Formula & Space group & System & Theory & Remark & Result & measured \\
\hline
Na$_2$AgP & Cmcm, orthorhombic & - & r²SCAN+rVV10 & - & min ω$_{opt}$(Γ) 70 1/cm; highest phonon frequency at Γ with the non-analytical term correction 352 1/cm & - \\
LaBiAl$_2$O$_6$ & Imm2, orthorhombic & - & r2SCAN & - & ε$_∞$ 4.96; min ω$_{opt}$(Γ) 47 1/cm; highest phonon frequency at Γ with the non-analytical term correction 769 1/cm; mean polar phonon frequency 67 1/cm & - \\
Ga$_2$SnTe & I-42d, tetragonal & - & HSE06 & - & computed smallest direct band-gap energy E$_g$,dir 0.60 eV; computed band-gap energy (incl. SOC) 0.40 eV & - \\
Rb2DyP5O15 & Cc & (110) surface & r2SCAN & may be polar & surface energy per unit area 0.80 J/m^2 & - \\
GaAlN$_2$ & P3m1, trigonal & - & TASK & - & computed E$_g$ 4.14 eV & - \\
CaSc$_4$Rh$_5$ & P4/mmm, tetragonal & - & r²SCAN with the coupling to phonons & - & γ (r2SCAN, with SOC correction if any) 6.68 mJ/(mol K²) & - \\
Ta$_5$W$_5$Mo$_2$ & C2/m, monoclinic & - & r2SCAN & - & ΔE$_f$ -0.12 eV per atom & - \\
ZnTe & - & - & r2SCAN & - & computed E$_g$ 1.77 eV & band gap = 2.26 eV (298 K) \\